As2Na2OSc2 in I4/mmm, #139, +3.6% axial strain in the [001] direction / r²SCAN / mean atomic volume 21 Å^3/atom
AgTl5 intermetallic in P4/mmm, #123 / GGA-PBEsol / lowest q = 0 optical phonon frequency ν_opt (minus sign if imaginary) 17.31 cm^-1
Pb5Sn2Se7 in Immm, Immm order with 48% unlike pairs / r²SCAN / relative energy vs. the Immm ordering with 43% heteroatomic pairs 0.145 meV atom⁻¹
F2H4MnO2 in C2/m, #12, constrained to the H4CuO2F2 lattice / rev-vdW-DF2 / strong-absorption onset (α = 10 μm⁻¹) 5.787 eV / R(589 nm) 5.467 % / refractive index at 589 nm 1.610 / imaginary refractive index (589 nm) 0.005 / refractive index at 193 nm 1.617 / imaginary refractive index (193 nm) 0.311
MnNi2Li intermetallic in Fm-3m, #225 / r²SCAN / ⟨vF⟩ 4.567 10⁵ m/s / spin polarization near the Fermi level -11.51 % / isotropic shear modulus μ (Hill approximation) 56.55 GPa / Young's modulus (Voigt–Reuss–Hill average) 145.8 GPa / stiffness matrix element C11 155.7 GPa / stiffness matrix element C12 95.24 GPa
cobalt silicide (Co2Si) in P-62m, #189 / GGA-PBEsol / DOS within ~0.2 eV of EF 1.306 states/eV per atom / spin polarization near the Fermi level -39.88 % / maximum local spin moment 0.602 μ_B
NaBaAgGeS4 in I-4 / PET-OMat-S (machine-learned potential) / stiffness matrix element C44 15.62 GPa / isotropic Poisson ratio (VRH) 0.384 / speed of sound (longitudinal, polycrystalline) 3.631 km s⁻¹ / transverse sound velocity vt of the polycrystalline aggregate 1.578 km s⁻¹ / Debye temperature from elastic constants 181.3 K
FeS2Se2W in C2/m, #12, constrained to the SnWS2Se2 lattice / LDA / DOS within ~0.2 eV of EF 0.961 states/eV per atom / maximum local spin moment 2.712 μ_B